DFT results

Formula	System	Functional	Remark	net atomic charge of the reacting Mg in the TS from Bader analysis [e]	net atomic charge of the reacting O in the TS from Bader analysis [e]
(100) face of MgO with no preadsorbed species	etch step Br2(g) → Br (on 1 Mg) + Br (on 1 O) (Br2 breaking its Br-Br bond), 1.41 nm² cell	r2SCAN+rVV10	charges from the smooth valence density	1.68	-1.17